DFT results

AgAl₃P₂Te₂ (P4̄m2)
functional: r²SCAN+rVV10
K_0: 67 GPa

La₈Ta₇SiO₃₁F(010) surface (P1)
functional: r2SCAN
surface energy γ: 1.0 J m⁻²

IrPd₂Sb₂Te (Pnma)
functional: r2SCAN
K_0: 123 GPa

Cu₅Sn₄Bi₂ (P3̄m1)
functional: r²SCAN+rVV10
shear modulus μ: 28 GPa
Young's modulus of elasticity: 74 GPa

CuAl2VN4 (Pmn21)
functional: r2SCAN
atomic volume: 11 Å3/atom

AlV₂O₂(BO₃) (Pbam), neutral vanadium vacancy
functional: r²SCAN+U
change in net magnetic moment per vacancy: 1 μ_B

digallium pentatelluride (Ga₂Te₅) (I4/m), (110) surface
functional: r²SCAN+rVV10
ionization energy: 5.2 eV

LaCoSb2 (P4/nmm)
functional: r2SCAN
shear modulus μ: 37 GPa
Young's modulus of elasticity: 94 GPa

PaO(BO₃) (Pmma)
functional: HSE06
calculated minimum direct band gap: 4.94 eV

Zn4CrN4S (I-4)
functional: r²SCAN+rVV10
calculated VBM–CBM gap: 1.3 eV

Cu3Ga (P63/mmc)
functional: r²SCAN+rVV10
magnetic moment: 0.0 Bohr magnetons per atom

InAl₂As₃ (Cmc2₁)
functional: r2SCAN
electron effective mass in the lightest direction: 0.18 m_0
m*_e along the heaviest axis: 0.20 m_0
interband spacing to the next-higher band at the electron band edge: 0.05 eV
minimum energy separation to the next conduction band for states near the CBM: 0.01 eV
magnitude of the exchange splitting of the conduction band edge: 0.00 eV
lowest hole effective mass in any crystal direction: 0.65 m_0

ScZrN₂(110) surface (P4/mmm)
functional: BEEF-vdW, on RPBE's structures
energy of adsorption E_ad of hydrogen at the BEEF-vdW level: 0.18 eV
ΔE_OH* (BEEF-vdW): -1.31 eV
BEEF-vdW adsorption energy of H relative to that of OH: 1.49 eV

Cs₂MgGeTe₄ (I4̄2m)
functional: HSE06+D3
atomic volume: 35 Å3/atom

LaMnSi (P4/nmm)
functional: HSE06
magnetic moment: 0.0 Bohr magnetons per atom
measured: saturation moment per atom = 0.08 μB (PbFCl type)

K₂Au₂TiTe₄ (P4₂/mcm)
functional: r²SCAN+rVV10
mass density: 6.11 g/cc
decomposition energy (negative if stable): 3 meV/atom
atomisation energy per atom: 3.47 eV per atom